Formula, System, Method, Remark, Result
interstitial B at the Σ7 (321)[-111] symmetric tilt grain boundary in CsCl-type NiAl, with 1.09 solute atoms per square nanometre, r²SCAN, -, minimum B–Ni separation 1.98 Å; minimum B–Al separation 2.21 Å; B solute Bader net charge -1.56 e; expansion normal to the boundary relative to the clean boundary 0.07 Å
interstitial boron impurity at the (101) twin plane of NiSi (MnP prototype), with 0.99 solute atoms per square nanometre, r²SCAN, a lower structure may exist, minimum B–Ni separation 2.02 Å; minimum B–Si separation 2.14 Å; B solute Bader net charge -0.51 e; expansion normal to the boundary relative to the clean boundary 0.02 Å